Computed values

clean surface of InGaZnO4 in the amorphous phase, surface Ga atom (bonded to 3 O, and to C of the adsorbate; 1.2 Å below the adsorbate-free surface's top heavy atom) beside intact adsorbed CF2, at a coverage of 0.86/nm² | r2SCAN+rVV10 (remark: one small patch, and a learned potential made the glass; at best metastable, as a reacted form is lower; a bond of the surface opens) | shortest bond length Ga-O 1.86 Å | longest bond length Ga-O 1.91 Å | bond length Ga-C (to the adsorbate) 2.02 Å